Relaxed structures from a DFT study of P on B's site at the B core of the 90° Shockley partial in BAs (F-43m)

They can include metastable forms and reference structures, such as a clean host or a free molecule. Learned potentials proposed many of the starting structures, and made any amorphous part.

The defect in the dipole's cell (As288B287P, charge -1, net moment 1 μB), relaxed in r2SCAN:
576
Lattice="16.5858 -16.6472 0.0114 18.557 16.6472 -0.0169 0 0 13.5337" pbc="T T T"
As 17.326 -14.206 0.035
B 19.234 -13.491 0.036
As 13.28 -11.455 0.023
As 19.147 -11.421 0.024
B 15.232 -10.743 0.025
B 21.061 -10.7 0.02
As 9.279 -8.698 0.017
As 15.201 -8.66 0.019
As 21.034 -8.648 0.014
B 11.252 -7.976 0.005
B 17.158 -7.966 0.019
As 17.18 -5.889 0.019
As 22.976 -5.924 0.005
B 24.914 -5.29 0.016
B 7.252 -5.195 0.014
B 13.262 -5.181 0.013
B 19.141 -5.199 0.016
As 24.944 -3.261 0.016
As 30.628 -3.193 0.011
As 7.174 -3.108 0.014
As 13.347 -3.094 0.016
As 19.228 -3.125 0.019
B 26.859 -2.6 0.008
B 3.212 -2.433 0.033
B 15.359 -2.415 0.017
B 21.193 -2.44 0.012
As 21.378 -0.366 0.01
As 32.302 -0.375 0.034
As 15.578 -0.34 0.031
B 30.316 0.286 0.048
B 17.561 0.35 0.019
As 17.797 2.423 0.017
As 29.979 2.359 0.024
As 6.481 2.505 0.021
As 12.078 2.562 0.04
B 19.786 3.113 0.016
B 31.926 3.113 0.019
B 14.012 3.185 0.015
As 14.082 5.236 0.01
As 19.891 5.189 0.012
B 27.837 5.824 0.002
B 16.025 5.909 0.008
B 21.875 5.867 0.011
As 10.252 7.995 -0.009
As 16.053 7.97 0.007
As 21.904 7.952 0.009
B 12.196 8.643 -0.002
B 23.874 8.64 0.007
B 17.996 8.663 0.006
As 12.184 10.679 -0.003
As 17.973 10.733 0.006
As 23.853 10.735 0.006
B 14.099 11.396 -0.002
B 19.913 11.43 0.007
As 19.833 13.505 0.011
B 15.934 14.186 0.007
As 2.984 -0.341 0.083
B 0.997 0.355 0.052
B 6.709 0.407 0.095
B 11.607 0.578 0.302
B 9.972 0.6 1.048
As 10.314 -3.03 1.611
As 9.336 2.562 1.556
As 14.408 -14.221 1.721
B 16.331 -13.502 1.724
As 16.234 -11.43 1.716
As 22.035 -11.386 1.702
B 12.253 -10.794 1.712
B 18.168 -10.727 1.714
As 12.235 -8.683 1.704
As 18.136 -8.656 1.71
As 23.93 -8.634 1.684
B 8.289 -7.98 1.709
B 14.209 -7.973 1.712
B 20.076 -7.956 1.707
B 25.874 -7.992 1.699
As 25.873 -5.963 1.702
As 8.288 -5.855 1.702
As 14.23 -5.879 1.712
As 20.097 -5.891 1.707
B 27.806 -5.314 1.699
B 16.212 -5.194 1.712
B 22.044 -5.211 1.7
B 10.279 -5.145 1.657
As 27.807 -3.29 1.693
As 4.236 -3.112 1.726
As 16.298 -3.115 1.717
As 22.119 -3.143 1.705
B 24.071 -2.485 1.702
B 29.696 -2.54 1.717
B 6.191 -2.375 1.739
B 12.391 -2.357 1.687
B 18.286 -2.425 1.713
As 18.472 -0.35 1.72
As 24.211 -0.399 1.715
B 20.461 0.335 1.713
B 26.203 0.269 1.683
B 33.242 0.342 1.71
B 14.696 0.368 1.731
As 26.741 2.29 1.698
As 14.907 2.443 1.709
As 20.739 2.404 1.706
As 3.634 2.459 1.719
B 28.871 2.958 1.703
B 16.867 3.129 1.708
B 22.778 3.068 1.705
B 5.509 3.204 1.705
B 11.187 3.323 1.694
As 28.827 5.098 1.699
As 16.968 5.201 1.702
As 22.856 5.156 1.701
As 11.21 5.325 1.698
B 24.86 5.816 1.7
B 13.148 5.946 1.697
B 18.93 5.891 1.701
B 7.356 5.983 1.658
As 24.876 7.937 1.697
As 13.162 7.983 1.695
As 18.965 7.967 1.699
B 15.093 8.666 1.696
B 20.925 8.658 1.699
As 15.07 10.722 1.696
As 20.906 10.741 1.7
B 16.994 11.424 1.697
B 22.862 11.448 1.699
As 16.916 13.491 1.697
B 18.83 14.2 1.7
As 18.62 16.292 1.708
As 29.408 -0.509 1.769
As 12.734 -0.285 1.771
B 3.954 0.381 1.781
As 6.011 -0.271 1.892
As 9.859 -0.244 3.065
B 9.4 -2.306 3.298
As 27.004 -0.593 3.325
B 8.344 3.292 3.267
As 8.332 5.314 3.321
As 17.329 -14.204 3.416
B 19.237 -13.486 3.418
As 13.285 -11.456 3.403
As 19.149 -11.419 3.406
B 15.235 -10.743 3.405
B 21.068 -10.709 3.4
As 9.278 -8.699 3.399
As 15.204 -8.662 3.401
As 21.04 -8.65 3.396
B 11.248 -7.967 3.39
B 17.159 -7.966 3.401
B 22.972 -7.96 3.382
As 17.183 -5.89 3.4
As 22.984 -5.914 3.39
As 11.259 -5.849 3.376
B 24.925 -5.269 3.387
B 13.251 -5.166 3.403
B 19.143 -5.197 3.399
B 7.306 -5.122 3.401
As 24.955 -3.228 3.394
As 30.641 -3.201 3.408
As 13.313 -3.07 3.413
As 19.233 -3.124 3.4
As 7.294 -2.982 3.4
B 26.886 -2.602 3.389
B 3.194 -2.435 3.41
B 15.341 -2.408 3.411
B 21.197 -2.439 3.4
As 21.387 -0.365 3.407
As 32.351 -0.371 3.405
As 2.966 -0.342 3.429
As 15.551 -0.334 3.448
B 23.364 0.279 3.438
B 30.395 0.286 3.383
B 0.993 0.356 3.409
B 11.803 0.404 3.446
B 17.549 0.353 3.424
As 23.723 2.343 3.418
As 17.798 2.425 3.401
As 29.993 2.356 3.385
As 12.035 2.491 3.379
As 6.467 2.565 3.405
B 25.817 2.98 3.421
B 13.983 3.149 3.395
B 19.789 3.116 3.396
B 31.933 3.116 3.388
As 25.844 5.103 3.408
As 14.069 5.215 3.388
As 19.894 5.193 3.392
B 27.838 5.822 3.392
B 16.017 5.897 3.392
B 21.881 5.874 3.39
B 10.252 5.981 3.38
As 10.254 8.006 3.385
As 16.048 7.962 3.388
As 21.913 7.965 3.388
B 12.197 8.652 3.386
B 17.991 8.657 3.39
B 23.891 8.662 3.386
As 12.187 10.687 3.386
As 17.97 10.729 3.389
As 23.884 10.775 3.386
B 14.107 11.392 3.395
B 19.908 11.427 3.39
As 19.825 13.502 3.391
B 15.947 14.186 3.392
B 6.924 0.57 3.702
B 8.567 0.565 4.405
As 9.192 2.529 4.935
As 10.295 -3.017 5.045
B 7.368 5.967 5.035
As 14.4 -14.224 5.106
B 16.327 -13.506 5.107
As 16.232 -11.432 5.1
As 22.036 -11.379 5.097
B 12.278 -10.762 5.092
B 18.166 -10.73 5.097
As 12.251 -8.668 5.082
As 18.133 -8.659 5.093
As 23.937 -8.638 5.067
B 8.287 -7.981 5.09
B 14.218 -7.965 5.09
B 20.072 -7.962 5.088
B 25.874 -7.972 5.082
As 8.289 -5.858 5.088
As 14.239 -5.878 5.088
As 20.093 -5.899 5.089
As 25.874 -5.939 5.085
B 27.813 -5.294 5.088
B 16.218 -5.194 5.091
B 22.035 -5.219 5.083
B 10.272 -5.138 5.07
As 27.806 -3.263 5.089
As 22.112 -3.163 5.087
As 4.22 -3.128 5.091
As 16.309 -3.118 5.092
B 24.048 -2.511 5.087
B 29.676 -2.499 5.091
B 6.153 -2.372 5.087
B 12.34 -2.351 5.125
B 18.294 -2.424 5.091
As 24.352 -0.49 5.084
As 29.542 -0.401 5.092
As 18.493 -0.35 5.098
B 20.466 0.34 5.091
B 27.542 0.272 5.092
B 33.265 0.341 5.1
B 3.844 0.375 5.131
As 26.981 2.309 5.087
As 14.892 2.444 5.095
As 20.732 2.411 5.089
As 3.633 2.464 5.098
B 16.863 3.125 5.09
B 22.752 3.087 5.086
B 28.954 3.06 5.085
B 5.515 3.222 5.097
B 11.131 3.188 5.062
As 28.877 5.15 5.08
As 11.179 5.248 5.064
As 16.966 5.2 5.085
As 22.848 5.168 5.084
B 24.848 5.84 5.081
B 13.125 5.909 5.077
B 18.931 5.888 5.084
As 24.871 7.948 5.079
As 13.149 7.959 5.076
As 18.965 7.963 5.082
B 15.088 8.647 5.08
B 20.924 8.653 5.081
As 15.072 10.702 5.08
As 20.903 10.735 5.08
B 16.995 11.42 5.082
B 22.855 11.437 5.077
As 16.923 13.491 5.083
B 18.839 14.2 5.087
As 18.65 16.295 5.097
As 5.793 -0.287 5.176
As 12.513 -0.261 5.239
B 14.585 0.375 5.151
As 8.669 -0.276 6.391
B 9.13 -2.34 6.663
B 23.369 0.279 6.737
B 25.817 2.981 6.75
B 8.343 3.265 6.665
As 8.323 5.295 6.719
As 17.329 -14.205 6.803
B 19.237 -13.49 6.797
As 13.284 -11.453 6.789
As 19.149 -11.419 6.789
B 15.235 -10.741 6.791
B 21.063 -10.697 6.781
As 9.28 -8.698 6.782
As 15.202 -8.659 6.786
As 21.038 -8.643 6.779
B 11.253 -7.978 6.77
B 17.159 -7.964 6.785
B 22.971 -7.958 6.761
As 11.273 -5.872 6.751
As 17.181 -5.888 6.785
As 22.984 -5.912 6.771
B 24.925 -5.265 6.781
B 7.254 -5.182 6.778
B 13.263 -5.182 6.779
B 19.142 -5.197 6.782
As 24.957 -3.225 6.779
As 30.639 -3.203 6.775
As 7.186 -3.09 6.77
As 13.349 -3.095 6.777
As 19.23 -3.124 6.785
B 26.889 -2.601 6.789
B 3.212 -2.432 6.798
B 15.361 -2.416 6.783
B 21.196 -2.438 6.777
As 21.387 -0.365 6.775
As 32.347 -0.372 6.788
As 2.989 -0.34 6.842
As 15.587 -0.341 6.792
B 30.393 0.286 6.802
B 1.004 0.355 6.824
B 6.745 0.405 6.841
B 17.567 0.351 6.784
As 23.724 2.345 6.756
As 17.799 2.424 6.782
As 29.993 2.357 6.789
As 6.49 2.496 6.775
As 12.076 2.566 6.787
B 19.788 3.114 6.782
B 31.933 3.117 6.785
B 14.01 3.187 6.777
As 25.844 5.104 6.756
As 14.081 5.237 6.773
As 19.892 5.189 6.778
B 27.838 5.823 6.767
B 16.025 5.91 6.775
B 21.876 5.868 6.778
B 10.25 5.96 6.75
As 10.252 7.992 6.755
As 16.054 7.97 6.774
As 21.905 7.954 6.775
B 12.195 8.644 6.765
B 23.875 8.643 6.772
B 17.996 8.662 6.773
As 12.186 10.682 6.767
As 17.975 10.733 6.774
As 23.856 10.74 6.77
B 14.105 11.389 6.763
B 19.914 11.43 6.774
As 19.835 13.505 6.779
B 15.943 14.185 6.772
As 27.027 -0.593 6.864
B 11.63 0.578 7.042
B 9.972 0.58 7.686
As 10.31 -3.041 8.344
As 9.341 2.546 8.287
As 23.93 -8.636 8.446
B 10.28 -5.153 8.418
As 29.411 -0.513 8.418
B 5.507 3.204 8.449
B 11.186 3.316 8.448
B 7.356 5.979 8.406
As 14.408 -14.221 8.49
B 16.331 -13.502 8.491
As 16.234 -11.43 8.483
As 22.034 -11.385 8.463
B 12.253 -10.793 8.478
B 18.168 -10.728 8.48
As 12.235 -8.682 8.47
As 18.136 -8.656 8.476
B 8.289 -7.981 8.474
B 14.209 -7.973 8.478
B 20.076 -7.956 8.472
B 25.873 -7.993 8.459
As 25.872 -5.964 8.465
As 8.288 -5.855 8.463
As 14.231 -5.879 8.478
As 20.097 -5.891 8.472
B 27.807 -5.318 8.475
B 16.212 -5.194 8.479
B 22.045 -5.21 8.465
As 27.807 -3.295 8.484
As 4.234 -3.114 8.491
As 16.299 -3.114 8.483
As 22.12 -3.142 8.469
B 24.073 -2.485 8.472
B 29.696 -2.544 8.466
B 6.191 -2.379 8.497
B 12.396 -2.358 8.451
B 18.287 -2.425 8.479
As 24.215 -0.399 8.462
As 12.762 -0.281 8.514
As 18.475 -0.35 8.487
B 20.465 0.335 8.477
B 26.203 0.271 8.493
B 33.242 0.341 8.483
B 3.943 0.38 8.544
B 14.715 0.372 8.494
As 26.74 2.292 8.474
As 14.91 2.447 8.47
As 20.741 2.405 8.473
As 3.631 2.459 8.482
B 28.872 2.959 8.468
B 16.87 3.131 8.474
B 22.78 3.068 8.469
As 28.828 5.098 8.462
As 16.969 5.202 8.468
As 22.856 5.156 8.467
As 11.209 5.321 8.456
B 24.86 5.816 8.465
B 13.147 5.944 8.461
B 18.931 5.892 8.468
As 24.876 7.937 8.461
As 13.161 7.981 8.461
As 18.965 7.967 8.466
B 15.092 8.665 8.464
B 20.926 8.659 8.466
As 15.07 10.721 8.464
As 20.906 10.741 8.467
B 16.994 11.423 8.465
B 22.862 11.447 8.465
As 16.916 13.491 8.466
B 18.829 14.2 8.469
As 18.62 16.291 8.481
As 5.993 -0.283 8.599
As 9.974 -0.331 9.652
B 8.34 3.289 10.006
B 22.967 -7.969 10.145
As 11.258 -5.846 10.142
B 9.398 -2.35 10.057
B 30.318 0.285 10.137
As 12.042 2.494 10.131
As 8.325 5.324 10.077
B 10.253 5.977 10.139
As 10.252 8.004 10.148
As 17.326 -14.205 10.185
B 19.235 -13.488 10.183
As 13.281 -11.458 10.17
As 19.147 -11.421 10.172
B 15.233 -10.745 10.171
B 21.066 -10.713 10.164
As 9.278 -8.698 10.164
As 15.202 -8.664 10.168
As 21.037 -8.654 10.162
B 11.247 -7.966 10.158
B 17.158 -7.967 10.167
As 17.182 -5.891 10.167
As 22.976 -5.925 10.155
B 24.914 -5.291 10.152
B 13.251 -5.165 10.17
B 19.142 -5.198 10.165
B 7.306 -5.13 10.166
As 24.945 -3.261 10.159
As 30.63 -3.193 10.172
As 13.314 -3.068 10.179
As 19.232 -3.125 10.166
As 7.284 -2.99 10.159
B 26.861 -2.603 10.166
B 3.193 -2.437 10.176
B 15.342 -2.407 10.179
B 21.196 -2.44 10.165
As 26.69 -0.586 10.25
As 21.384 -0.366 10.176
As 32.305 -0.374 10.159
As 2.96 -0.344 10.196
As 15.553 -0.333 10.217
B 23.364 0.283 10.189
B 0.985 0.355 10.183
B 11.838 0.408 10.203
B 17.551 0.353 10.192
As 23.723 2.347 10.185
As 17.798 2.426 10.168
As 29.979 2.358 10.15
As 6.447 2.589 10.166
B 25.817 2.99 10.191
B 13.991 3.149 10.16
B 19.789 3.115 10.162
B 31.926 3.111 10.154
As 25.843 5.108 10.174
As 14.07 5.216 10.152
As 19.894 5.193 10.159
B 27.838 5.824 10.157
B 16.018 5.897 10.158
B 21.881 5.874 10.156
As 16.048 7.963 10.155
As 21.913 7.964 10.155
B 12.197 8.646 10.153
B 17.991 8.658 10.158
B 23.891 8.66 10.152
As 12.185 10.681 10.156
As 17.969 10.729 10.157
As 23.882 10.772 10.151
B 14.101 11.397 10.16
B 19.907 11.426 10.157
As 19.822 13.501 10.159
B 15.937 14.187 10.157
B 6.768 0.561 10.402
P 8.578 0.522 11.187
As 9.22 2.697 11.729
As 23.933 -8.64 11.833
B 25.872 -7.98 11.848
B 22.031 -5.228 11.849
B 10.27 -5.141 11.84
As 10.298 -3.017 11.819
B 11.183 3.203 11.834
As 28.876 5.156 11.847
As 11.186 5.269 11.832
B 24.847 5.842 11.848
B 13.136 5.912 11.844
B 7.364 5.964 11.802
As 24.87 7.949 11.846
As 13.151 7.961 11.843
As 18.964 7.963 11.849
B 15.088 8.651 11.847
B 20.924 8.651 11.848
As 15.068 10.709 11.847
As 20.901 10.733 11.847
B 16.991 11.423 11.849
B 22.855 11.431 11.845
As 14.389 -14.226 11.873
B 16.321 -13.51 11.875
As 16.228 -11.435 11.867
As 22.031 -11.376 11.866
B 12.277 -10.76 11.859
B 18.164 -10.733 11.865
As 12.25 -8.666 11.85
As 18.131 -8.662 11.86
B 8.287 -7.984 11.857
B 14.217 -7.965 11.857
B 20.07 -7.966 11.855
As 25.868 -5.95 11.852
As 8.287 -5.862 11.855
As 14.238 -5.878 11.856
As 20.089 -5.903 11.856
B 27.806 -5.3 11.855
B 16.217 -5.194 11.858
As 27.789 -3.268 11.855
As 22.1 -3.172 11.854
As 4.214 -3.135 11.858
As 16.308 -3.118 11.86
B 24.04 -2.552 11.854
B 29.654 -2.498 11.858
B 6.154 -2.387 11.857
B 12.342 -2.351 11.894
B 18.294 -2.425 11.858
As 24.305 -0.529 11.858
As 18.49 -0.35 11.867
As 29.47 -0.41 11.859
B 20.462 0.341 11.859
B 27.526 0.29 11.854
B 33.22 0.339 11.867
B 3.826 0.377 11.903
B 14.582 0.376 11.92
As 26.982 2.327 11.853
As 14.891 2.443 11.864
As 20.73 2.411 11.856
As 3.625 2.465 11.867
B 16.863 3.125 11.857
B 22.75 3.086 11.854
B 28.952 3.07 11.853
B 5.509 3.223 11.872
As 16.966 5.199 11.852
As 22.847 5.168 11.851
B 18.931 5.887 11.851
As 16.916 13.495 11.851
B 18.833 14.2 11.854
As 18.627 16.292 11.865
As 5.763 -0.307 11.965
As 12.504 -0.261 12.016
As 8.647 -0.332 13.408
B 22.966 -7.966 13.53
As 11.272 -5.868 13.524
B 9.136 -2.388 13.464
As 26.673 -0.585 13.452
B 23.358 0.281 13.522
As 23.721 2.346 13.522
B 25.816 2.989 13.514
B 8.333 3.283 13.477
As 25.843 5.108 13.524
As 8.319 5.317 13.497
B 10.253 5.962 13.525
